## tetragonal K2TaBiO6 in P4/mmm
PBE results
crystallographic density Dx: 6.588 g cm⁻³
mean nearest-neighbor separation: 2.205 Å
unit-cell edge length a: 4.136 Å
c: 8.310 Å
⟨d⟩ from the Bi site to its 6 NNs: 2.108 Å

## orthorhombic Hf2ZrSiO8 in Pmm2
PBEsol results
crystallographic density Dx: 7.962 g cm⁻³
mean nearest-neighbor separation: 1.985 Å
unit-cell edge length a: 3.453 Å
cell length b: 3.485 Å
c: 10.47 Å
⟨d⟩ from the Si site to its 4 NNs: 1.912 Å

## rock-salt LaSb in Fm-3m
PBEsol results
crystallographic density Dx: 6.455 g cm⁻³
mean nearest-neighbor separation: 3.225 Å
unit-cell edge length a: 6.449 Å
⟨d⟩ from the Sb site to its 6 NNs: 3.225 Å
observed: a = 6.49 Å (rock salt)

## tetragonal ZnBa2Ca2Pd3O8 in P4/mmm
PBEsol results
crystallographic density Dx: 5.859 g cm⁻³
mean nearest-neighbor separation: 2.113 Å
unit-cell edge length a: 3.962 Å
c: 15.66 Å
⟨d⟩ from the Zn site to its 2 NNs: 1.756 Å

## tetragonal RbHf2PCl6 in P4/mmm
PBEsol results
crystallographic density Dx: 4.722 g cm⁻³
mean nearest-neighbor separation: 2.651 Å
unit-cell edge length a: 4.917 Å
c: 9.981 Å
⟨d⟩ from the Hf site to its 6 NNs: 2.483 Å

## zinc blende gallium mononitride
PBE results
crystallographic density Dx: 5.892 g cm⁻³
mean nearest-neighbor separation: 1.972 Å
unit-cell edge length a: 4.553 Å
⟨d⟩ from the N site to its 4 NNs: 1.972 Å
observed: density = 6.095 g/cm³ (zincblende), a = 4.49 Å (zincblende)

## tetragonal Sc2Si3N4O3 in P-421m
PBE results
crystallographic density Dx: 3.441 g cm⁻³
mean nearest-neighbor separation: 1.761 Å
unit-cell edge length a: 7.501 Å
c: 4.772 Å
⟨d⟩ from the Sc site to its 9 NNs: 2.479 Å

## hexagonal FeS (iron monosulfide) in P63/mmc
PBEsol results
crystallographic density Dx: 6.215 g cm⁻³
mean nearest-neighbor separation: 2.275 Å
unit-cell edge length a: 3.287 Å
c: 5.021 Å
⟨d⟩ from the Fe site to its 6 NNs: 2.275 Å
observed: FeS (phase not stated): density = 4.84 g/cm³ (293 K)

## trigonal HfZrSiN3 in P3m1
r2SCAN results
crystallographic density Dx: 8.998 g cm⁻³
mean nearest-neighbor separation: 2.078 Å
unit-cell edge length a: 2.986 Å
c: 8.120 Å
⟨d⟩ from the Si site to its 6 NNs: 1.992 Å

## Na3Bi in Fm-3m
r2SCAN results
crystallographic density Dx: 4.200 g cm⁻³
mean nearest-neighbor separation: 3.292 Å
unit-cell edge length a: 7.604 Å
⟨d⟩ from the Na site to its 8 NNs: 3.292 Å
observed: Na3Bi (hexagonal, P63/mmc): density = 3.7 g/cm³ (calculated density)

## rhombohedral Na3AsS3 (trisodium trithioarsenite) in R3c
PBEsol results
crystallographic density Dx: 2.644 g cm⁻³
mean nearest-neighbor separation: 2.506 Å
unit-cell edge length a: 11.34 Å
c: 8.127 Å
⟨d⟩ from the Na site to its 3 NNs: 2.818 Å
observed: Na3AsS3 (P213): density = 2.47 g/cm³

## Ba2AsTaO6 in Fm-3m
LDA results
crystallographic density Dx: 7.573 g cm⁻³
mean nearest-neighbor separation: 2.171 Å
unit-cell edge length a: 8.191 Å
⟨d⟩ from the As site to its 6 NNs: 2.125 Å

## orthorhombic InSbS4 in Cmmm
PBEsol results
crystallographic density Dx: 4.315 g cm⁻³
mean nearest-neighbor separation: 2.532 Å
unit-cell edge length a: 8.344 Å
cell length b: 8.764 Å
c: 3.840 Å
⟨d⟩ from the S site to its 3 NNs: 2.564 Å

## chalcopyrite AISe
PBE results
crystallographic density Dx: 5.478 g cm⁻³
mean nearest-neighbor separation: 2.649 Å
unit-cell edge length a: 6.188 Å
c: 12.05 Å
⟨d⟩ from the Ag site to its 4 NNs: 2.672 Å
observed: density = 5.81 g/cm³ (chalcopyrite, X-ray), a = 6.1, c = 11.645 Å (chalcopyrite, X-ray diffraction)

## tetragonal ordered K0.5Cs0.5Cl0.5I0.5 in P4/mmm
PBEsol results
crystallographic density Dx: 3.071 g cm⁻³
mean nearest-neighbor separation: 3.423 Å
unit-cell edge length a: 5.139 Å
c: 6.845 Å
⟨d⟩ from the K site to its 6 NNs: 3.563 Å

## tetragonal Ca2SO in P4/mmm
PBEsol results
crystallographic density Dx: 2.891 g cm⁻³
mean nearest-neighbor separation: 2.639 Å
unit-cell edge length a: 3.732 Å
c: 5.287 Å
⟨d⟩ from the Ca site to its 6 NNs: 2.641 Å

## GaAlN2 in P3m1
PBEsol results
crystallographic density Dx: 4.742 g cm⁻³
mean nearest-neighbor separation: 1.909 Å

## orthorhombic Zn2CdWO6 in Imm2
r2SCAN results
crystallographic density Dx: 5.791 g cm⁻³
mean nearest-neighbor separation: 1.929 Å
unit-cell edge length a: 6.016 Å
cell length b: 6.284 Å
c: 7.935 Å
⟨d⟩ from the Zn site to its 5 NNs: 2.090 Å

## GaAlNAs in Pmm2
PBE results
crystallographic density Dx: 4.657 g cm⁻³
mean nearest-neighbor separation: 2.115 Å
unit-cell edge length a: 3.533 Å
cell length b: 3.671 Å
c: 5.104 Å
⟨d⟩ from the As site to its 4 NNs: 2.398 Å

## monoclinic RbO3Cl in P21/m
PBEsol results
crystallographic density Dx: 2.910 g cm⁻³
mean nearest-neighbor separation: 1.786 Å
unit-cell edge length a: 4.873 Å
cell length b: 5.751 Å
β (conventional cell): 108.8 degrees
⟨d⟩ from the Rb site to its 9 NNs: 3.033 Å
observed: RbO3Cl (hexagonal, R3m): density = 3.19 g/cm³

## rhombohedral GeBi2S4 in R-3m
rev-vdW-DF2 results
crystallographic density Dx: 6.289 g cm⁻³
mean nearest-neighbor separation: 2.611 Å
unit-cell edge length a: 3.581 Å
⟨d⟩ from the S site to its 6 NNs: 2.962 Å

## tetragonal AuCuSb in P4/nmm
PBEsol results
crystallographic density Dx: 11.52 g cm⁻³
mean nearest-neighbor separation: 2.611 Å
unit-cell edge length a: 4.210 Å
c: 6.219 Å
average distance from the Sb site to its first coordination shell: 2.576 Å

## hexagonal NaLi2CuS2 in P-6m2
PBEsol results
crystallographic density Dx: 3.007 g cm⁻³
mean nearest-neighbor separation: 2.553 Å
unit-cell edge length a: 4.191 Å
c: 5.973 Å
⟨d⟩ from the Na site to its 3 NNs: 2.420 Å

## beta-trisilicon tetranitride in P63/m, starting from the P63/m structure
PBE results
crystallographic density Dx: 3.130 g cm⁻³
mean nearest-neighbor separation: 1.745 Å
unit-cell edge length a: 7.664 Å
c: 2.926 Å
shortest Si nearest-neighbor distance: 1.743 Å
observed: density = 3.1 g/cm³ (β, ceramic, hot-pressed), a = 7.608, c = 2.911 Å (β (hP14))

## cubic CuRu2P2I2 in F-43m
PBE results
crystallographic density Dx: 6.424 g cm⁻³
mean nearest-neighbor separation: 2.373 Å
unit-cell edge length a: 10.63 Å
⟨d⟩ from the Ru site to its 3 NNs: 2.312 Å

## trigonal ordered Mg0.5Zn0.5Te in P3m1
PBE results
crystallographic density Dx: 4.479 g cm⁻³
mean nearest-neighbor separation: 2.724 Å
unit-cell edge length a: 4.474 Å
c: 14.75 Å
⟨d⟩ from the Te site to its 4 NNs: 2.749 Å

## orthorhombic NiCdBi8 in C222
PBEsol results
crystallographic density Dx: 10.73 g cm⁻³
mean nearest-neighbor separation: 2.843 Å
unit-cell edge length a: 6.674 Å
cell length b: 12.54 Å
c: 6.818 Å
average distance from the Bi site to its first coordination shell: 2.824 Å

## tetragonal Mg2Cu3O5 in I-4m2, under 12 GPa
PBE results
crystallographic density Dx: 5.322 g cm⁻³
mean nearest-neighbor separation: 1.931 Å
⟨d⟩ from the Cu site to its 4 NNs: 1.930 Å

## trigonal TaCo2Cu in P3m1
PBEsol results
crystallographic density Dx: 11.78 g cm⁻³
mean nearest-neighbor separation: 2.490 Å
unit-cell edge length a: 2.655 Å
c: 8.364 Å
⟨d⟩ from the Ta site to its 12 NNs: 2.694 Å

## orthorhombic CoPtNi2 in Pmmm
PBEsol results
crystallographic density Dx: 13.17 g cm⁻³
mean nearest-neighbor separation: 2.460 Å
unit-cell edge length a: 2.586 Å
cell length b: 3.517 Å
c: 5.149 Å
⟨d⟩ from the Co site to its 12 NNs: 2.519 Å

## rhombohedral Li2MgC2O6 in R-3
PBEsol results
crystallographic density Dx: 2.627 g cm⁻³
mean nearest-neighbor separation: 1.488 Å
unit-cell edge length a: 4.697 Å
c: 15.71 Å
⟨d⟩ from the Li site to its 6 NNs: 2.243 Å

## cubic Mg3Bi2 (trimagnesium dibismuthide) in Pn-3m
PBEsol results
crystallographic density Dx: 5.279 g cm⁻³
mean nearest-neighbor separation: 2.927 Å
unit-cell edge length a: 6.759 Å
⟨d⟩ from the Mg site to its 4 NNs: 2.927 Å
observed: Mg3Bi2 (hexagonal, P-3m1): density = 5.94 g/cm³